Simulation summary

| crystal | system | theory | remark | result |
|---|---|---|---|---|
| non-crystalline In-Zn oxide of metal composition In:Zn = 1:1 | Zn atom (bonded to 4 O; 3.53 Å from the defect) at an O vacancy (charge +2; the missing O was bonded to 1 In and 3 Zn; nearest metals Zn at 2.0 Å, Zn at 2.2 Å, Zn at 2.5 Å, In at 2.6 Å and Zn at 3.4 Å) | r2SCAN meta-GGA | such values missed their lab check; a learned potential made the glass | quadrupole coupling C_Q of ⁶⁷Zn 17.7 MHz; field-gradient asymmetry η 0.64 |
| amorphous InGaZnO_x (In/Ga/Zn molar ratio 1/1/4) | Zn atom (bonded to 4 O; 3.69 Å from the defect) at an O vacancy holding two H (charge +2; as one H on metal and a hydroxyl; the missing O was bonded to 1 Ga and 2 Zn; nearest metals Ga at 1.8 Å, Zn at 1.9 Å, Zn at 2.9 Å, Ga at 3.3 Å and Zn at 3.4 Å) | r2SCAN meta-GGA | such values missed their lab check; a learned potential made the glass; the sign means little, as η is near 1 | quadrupole coupling C_Q of ⁶⁷Zn 17.7 MHz; field-gradient asymmetry η 0.92 |
| amorphous InGaZnO4 of low density (5.53 g/cm³) | Zn atom (bonded to 4 O; 3.38 Å from the defect) at an O vacancy holding one H (charge +1; as H on metal; the missing O was bonded to 1 In, 2 Ga and 1 Zn; nearest metals Ga at 1.7 Å, In at 2.5 Å, Ga at 2.6 Å, Zn at 2.7 Å and Ga at 3.4 Å) | HSE06 on r2SCAN geometries | such values missed their lab check; a learned potential made the glass | quadrupole coupling C_Q of ⁶⁷Zn -23.8 MHz |
| amorphous InGaZnO_x (In/Ga/Zn molar ratio 2/1/3) | Zn atom (bonded to 4 O; to 5 O without the defect; 2.25 Å from the defect) at interstitial H (charge +1; as a hydroxyl; nearest metals Zn at 2.3 Å, Zn at 2.3 Å, Zn at 2.7 Å, Zn at 2.7 Å and Ga at 2.8 Å) | r2SCAN meta-GGA | such values missed their lab check; a learned potential made the glass | quadrupole coupling C_Q of ⁶⁷Zn 17.8 MHz; field-gradient asymmetry η 0.21 |
| non-crystalline In-Zn oxide of metal composition In:Zn = 1:3 | Zn atom (bonded to 3 O at 1.89 to 1.94 Å), defect-free, quenched sample 2 | HSE06 on r2SCAN geometries | such values missed their lab check; a learned potential made the glass | quadrupole coupling C_Q of ⁶⁷Zn 46.3 MHz |
| amorphous Ga-Zn oxide (Ga:Zn = 1:2) | Zn atom (bonded to 5 O at 1.98 to 2.30 Å), defect-free, quenched sample 1 | r2SCAN with semicore states | such values missed their lab check; a learned potential made the glass; the sign means little, as η is near 1 | quadrupole coupling C_Q of ⁶⁷Zn -14.9 MHz |
| amorphous InGaZnO_x (In/Ga/Zn molar ratio 2/3/1) | Zn atom (bonded to 4 O at 1.96 to 1.99 Å), defect-free, quenched sample 2 | r2SCAN meta-GGA | such values missed their lab check; a learned potential made the glass | quadrupole coupling C_Q of ⁶⁷Zn -19.4 MHz; field-gradient asymmetry η 0.52 |
| amorphous InGaZnO_x (In/Ga/Zn molar ratio 1/3/2) | Zn atom (bonded to 4 O; 3.59 Å from the defect) at an O vacancy holding one H (charge -1; as H on metal; the missing O was bonded to 3 Ga; nearest metals Ga at 1.6 Å, Ga at 1.8 Å, Ga at 2.1 Å, Ga at 3.4 Å and Ga at 3.6 Å) | LAK on r2SCAN geometries | such values missed their lab check; a learned potential made the glass; metals trap two of the electrons, and in HSE06 such forms are almost never as stable as charge +1; the sign means little, as η is near 1 | quadrupole coupling C_Q of ⁶⁷Zn -26.7 MHz |
| non-crystalline In-Zn oxide of metal composition In:Zn = 5:1 | Zn atom (bonded to 4 O; 2.63 Å from the defect) at interstitial H (charge +1; as a hydroxyl; nearest metals Zn at 2.6 Å, In at 2.7 Å, Zn at 2.8 Å, In at 2.9 Å and In at 3.2 Å) | LAK on r2SCAN geometries | such values missed their lab check; a learned potential made the glass | quadrupole coupling C_Q of ⁶⁷Zn -16.4 MHz |
| amorphous Ga-Zn oxide (Ga:Zn = 1:1) | Zn atom (neighbours O at 1.89, 1.95, 1.95 and 2.11 Å; nearest metal Zn at 2.81 Å; 2.24 Å from the defect) at an O vacancy (charge +2; the missing O was bonded to 1 Ga and 3 Zn; nearest metals Ga at 2.1 Å, Zn at 2.2 Å, Zn at 2.2 Å, Zn at 2.2 Å and Ga at 3.0 Å) | r2SCAN meta-GGA | such values missed their lab check; a learned potential made the glass; includes a lasting rearrangement of the glass | quadrupole coupling C_Q of ⁶⁷Zn 28.3 MHz; field-gradient asymmetry η 0.45 |
| amorphous In-Ga-Zn oxide (In:Ga:Zn = 4:1:1) | Zn atom (neighbours O at 1.92, 1.97, 2.03 and 2.44 Å; nearest metal Zn at 2.84 Å; 3.95 Å from the defect) at an O vacancy (charge +2; the missing O was bonded to 3 In and 1 Ga; nearest metals Ga at 1.6 Å, In at 2.1 Å, In at 2.5 Å, In at 2.8 Å and In at 3.3 Å) | LAK on r2SCAN geometries | such values missed their lab check; a learned potential made the glass | quadrupole coupling C_Q of ⁶⁷Zn 37.6 MHz; field-gradient asymmetry η 0.18 |
| amorphous In-Ga-Zn oxide (In:Ga:Zn = 5:1:6) | Zn atom (bonded to 4 O; 3.79 Å from the defect) at interstitial H (charge -1; as a hydroxyl; nearest metals In at 2.6 Å, In at 2.7 Å, In at 2.7 Å, Zn at 2.8 Å and Ga at 2.9 Å) | r2SCAN meta-GGA | such values missed their lab check; a learned potential made the glass; metals trap two of the electrons, and in HSE06 such forms are almost never as stable as charge +1; includes a lasting rearrangement of the glass; the sign means little, as η is near 1 | quadrupole coupling C_Q of ⁶⁷Zn -14.6 MHz; field-gradient asymmetry η 0.99 |